Simulation summary

Task: estimate the r2SCAN+U result for WBO4 (Amm2, No. 38).
Answer: net spin moment 0.00 μB per atom

Q: What does DFT (r2SCAN) give for Y2Si (Amm2, No. 38) (remark: the magnetic order is undecided)?
A: The net spin moment is 0.17 μB per atom.

Q: What does DFT (r2SCAN) give for Ru3O4 (C2/m)?
A: The net spin moment is 0.00 μB per atom.

Task: estimate the DFT (r2SCAN) result for Zr4Mn (I4/m, No. 87).
Answer: net spin moment 0.00 μB per atom

Task: estimate the DFT (r2SCAN) result for CrGe4 (Cmmm, No. 65).
Answer: net spin moment 0.00 μB per atom

Task: estimate the DFT (PBEsol) result for NbMnP (Pnma, No. 62) (remark: the magnetic order is undecided).
Answer: net spin moment 0.31 μB per atom

Task: estimate the DFT (r2SCAN) result for YCo2Cu3 (Pmma, No. 51) (remark: the magnetic order is undecided).
Answer: net spin moment 0.43 μB per atom

Task: estimate the DFT (r2SCAN) result for manganese silicon nitride (MnSiN2) (I-42d, No. 122).
Answer: net spin moment 0.00 μB per atom

Task: estimate the r2SCAN+rVV10 result for Br3F5 (Cm, No. 8).
Answer: net spin moment 0.00 μB per atom

Q: What does r2SCAN+rVV10 give for ScNbOSe2 (R-3m, No. 166)?
A: The net spin moment is 0.00 μB per atom.

Task: estimate the DFT (r2SCAN) result for BaMn3Se4 (I-42m, No. 121).
Answer: net spin moment 0.00 μB per atom

Q: What does DFT (PBEsol) give for Nb3MnC (Cmcm, No. 63)?
A: The net spin moment is 0.00 μB per atom.